Br6 Mg1 Sb1 Tl1 (P312, No. 149) | PET-OMAD-S (machine-learned potential) | elastic modulus C44 7.50 GPa | VRH Poisson's ratio 0.343 | speed of sound (longitudinal, polycrystalline) 2.322 km s⁻¹ | transverse sound velocity vt of the polycrystalline aggregate 1.134 km s⁻¹ | Debye temperature from elastic constants 117.2 K
Pb3MgSe4 (I4/mmm) | GFN1-xTB (tight binding) | elastic modulus C44 16.67 GPa | VRH Poisson's ratio 0.316 | speed of sound (longitudinal, polycrystalline) 4.004 km s⁻¹ | transverse sound velocity vt of the polycrystalline aggregate 2.079 km s⁻¹ | Debye temperature from elastic constants 236.9 K
Hf2 In1 N1 (R-3m, No. 166) | PET-OMat-S (machine-learned potential) | elastic modulus C44 64.16 GPa | VRH Poisson's ratio 0.283 | speed of sound (longitudinal, polycrystalline) 4.412 km s⁻¹ | transverse sound velocity vt of the polycrystalline aggregate 2.428 km s⁻¹ | Debye temperature from elastic constants 313.5 K
Ti10Zn8GaGe (I4/mmm) | PET-MAD-S 1.6 (machine-learned potential) | elastic modulus C44 85.50 GPa | VRH Poisson's ratio 0.313 | speed of sound (longitudinal, polycrystalline) 5.226 km s⁻¹ | transverse sound velocity vt of the polycrystalline aggregate 2.727 km s⁻¹ | Debye temperature from elastic constants 366.6 K
Li1 O2 Y1 (P6_3/mmc, No. 194) | MACE-MPA-0 (machine-learned potential) | elastic modulus C44 2.44 GPa | VRH Poisson's ratio 0.385
B3 Ir2 (P6_3/mmc, No. 194) | MACE-MPA-0 (machine-learned potential) (remark: doubtful: it relaxed to a cell whose proportions differ from the given one's by over 8%) | elastic modulus C44 124.8 GPa | VRH Poisson's ratio 0.373 | speed of sound (longitudinal, polycrystalline) 5.380 km s⁻¹ | transverse sound velocity vt of the polycrystalline aggregate 2.419 km s⁻¹ | Debye temperature from elastic constants 379.2 K
MnFe7 (Im-3m) | DFT (PBEsol) | elastic modulus C44 148.3 GPa | maximum local spin moment 2.119 μB | VRH Poisson's ratio 0.308 | speed of sound (longitudinal, polycrystalline) 6.660 km s⁻¹ | transverse sound velocity vt of the polycrystalline aggregate 3.511 km s⁻¹ | Debye temperature from elastic constants 528.9 K
RbSc2TlSe4 (P-6m2) | PET-OMAD-S (machine-learned potential) | elastic modulus C44 25.97 GPa | VRH Poisson's ratio 0.265 | speed of sound (longitudinal, polycrystalline) 3.709 km s⁻¹ | transverse sound velocity vt of the polycrystalline aggregate 2.097 km s⁻¹ | Debye temperature from elastic constants 235.2 K
PbGe7 (P-4m2) | PET-OMat-S (machine-learned potential) | elastic modulus C44 38.71 GPa | VRH Poisson's ratio 0.247 | speed of sound (longitudinal, polycrystalline) 3.982 km s⁻¹ | transverse sound velocity vt of the polycrystalline aggregate 2.307 km s⁻¹ | Debye temperature from elastic constants 256.6 K
Ca3 O3 Ta2 Te4 (P6_3, No. 173) | SevenNet-l3i5 (machine-learned potential) | elastic modulus C44 11.93 GPa | VRH Poisson's ratio 0.367 | speed of sound (longitudinal, polycrystalline) 3.082 km s⁻¹ | transverse sound velocity vt of the polycrystalline aggregate 1.413 km s⁻¹ | Debye temperature from elastic constants 164.6 K
In2 Mg3 Pd4 (P-3m1, No. 164) | MACE-MPA-0 (machine-learned potential) | elastic modulus C44 26.89 GPa | VRH Poisson's ratio 0.358 | speed of sound (longitudinal, polycrystalline) 3.999 km s⁻¹ | transverse sound velocity vt of the polycrystalline aggregate 1.878 km s⁻¹ | Debye temperature from elastic constants 242.5 K
TiNi3 (I4/mmm) | PET-OMat-S (machine-learned potential) | elastic modulus C44 113.2 GPa | VRH Poisson's ratio 0.311 | speed of sound (longitudinal, polycrystalline) 6.083 km s⁻¹ | transverse sound velocity vt of the polycrystalline aggregate 3.183 km s⁻¹ | Debye temperature from elastic constants 466.6 K
Mn4 Nb1 O9 Ta1 (P3c1, No. 158) | PET-OMat-S (machine-learned potential) | elastic modulus C44 45.37 GPa | VRH Poisson's ratio 0.328 | speed of sound (longitudinal, polycrystalline) 6.039 km s⁻¹ | transverse sound velocity vt of the polycrystalline aggregate 3.059 km s⁻¹ | Debye temperature from elastic constants 443.3 K
Ga1 Ni1 Pd1 Ti1 (F-43m, No. 216) | DFT (PBEsol) | elastic modulus C44 73.40 GPa | VRH Poisson's ratio 0.420
Ge9 Si1 (I-4, No. 82) | PET-OMAD-S (machine-learned potential) | elastic modulus C44 50.79 GPa | VRH Poisson's ratio 0.246 | Vickers hardness (empirical model) 6.159 GPa | speed of sound (longitudinal, polycrystalline) 4.900 km s⁻¹ | transverse sound velocity vt of the polycrystalline aggregate 2.844 km s⁻¹ | Debye temperature from elastic constants 333.1 K
Au5 Cd4 (I4/mmm, No. 139) | PET-MAD-S 1.6 (machine-learned potential) | elastic modulus C44 11.78 GPa | VRH Poisson's ratio 0.442 | speed of sound (longitudinal, polycrystalline) 2.773 km s⁻¹ | transverse sound velocity vt of the polycrystalline aggregate 0.897 km s⁻¹ | Debye temperature from elastic constants 114.3 K
Co3 Fe2 Mn5 (P4/mmm, No. 123) | MEAM (force field) | elastic modulus C44 95.46 GPa | VRH Poisson's ratio 0.368 | speed of sound (longitudinal, polycrystalline) 5.382 km s⁻¹ | transverse sound velocity vt of the polycrystalline aggregate 2.459 km s⁻¹ | Debye temperature from elastic constants 364.4 K
As1 Au1 Hf4 O2 (P-6m2, No. 187) | MACE-MPA-0 (machine-learned potential) | elastic modulus C44 63.33 GPa | VRH Poisson's ratio 0.380 | speed of sound (longitudinal, polycrystalline) 3.760 km s⁻¹ | transverse sound velocity vt of the polycrystalline aggregate 1.653 km s⁻¹ | Debye temperature from elastic constants 221.2 K
Br1 Cd1 Cl2 K1 (P4/mmm, No. 123) | PET-OMAD-S+D3(BJ) (machine-learned potential) | elastic modulus C44 8.97 GPa | VRH Poisson's ratio 0.324 | speed of sound (longitudinal, polycrystalline) 3.896 km s⁻¹ | transverse sound velocity vt of the polycrystalline aggregate 1.990 km s⁻¹ | Debye temperature from elastic constants 218.6 K
O2 Rb5 Rh1 Te1 (P4/mmm, No. 123) | r2SCAN meta-GGA | elastic modulus C44 8.38 GPa | maximum local spin moment 1.387 μB | VRH Poisson's ratio 0.291 | speed of sound (longitudinal, polycrystalline) 3.087 km s⁻¹ | transverse sound velocity vt of the polycrystalline aggregate 1.676 km s⁻¹ | Debye temperature from elastic constants 171.9 K
S6 Se2 Ti1 Zr3 (R-3m, No. 166) | DFT (PBEsol) | elastic modulus C44 27.55 GPa | VRH Poisson's ratio 0.240 | speed of sound (longitudinal, polycrystalline) 4.368 km s⁻¹ | transverse sound velocity vt of the polycrystalline aggregate 2.554 km s⁻¹ | Debye temperature from elastic constants 299.7 K
In4 Ir1 Rh1 (P4/mmm, No. 123) | PET-OMAD-S (machine-learned potential) | elastic modulus C44 27.89 GPa | VRH Poisson's ratio 0.377 | speed of sound (longitudinal, polycrystalline) 3.808 km s⁻¹ | transverse sound velocity vt of the polycrystalline aggregate 1.693 km s⁻¹ | Debye temperature from elastic constants 206.2 K
F2 In1 Mo1 O1 (P4/mmm, No. 123) | SevenNet-l3i5 (machine-learned potential) | elastic modulus C44 21.10 GPa | VRH Poisson's ratio 0.412 | speed of sound (longitudinal, polycrystalline) 5.160 km s⁻¹ | transverse sound velocity vt of the polycrystalline aggregate 1.999 km s⁻¹ | Debye temperature from elastic constants 265.9 K
Ag1 Co1 Ni1 (P3m1, No. 156) | EAM (force field) | elastic modulus C44 37.22 GPa | VRH Poisson's ratio 0.357 | speed of sound (longitudinal, polycrystalline) 4.546 km s⁻¹ | transverse sound velocity vt of the polycrystalline aggregate 2.144 km s⁻¹ | Debye temperature from elastic constants 302.5 K